Calculated properties

Crystal; Symmetry; System; Method; Result
ScZn₂Zr; P4/mmm; (110) surface plane, 9.2 Å thick; r²SCAN+SOC; surface energy 1.5 J/m²
GaNTi₂ MAX phase; -; -; LDA; density of states within about 0.4 eV of the Fermi level 0.431 states/eV per atom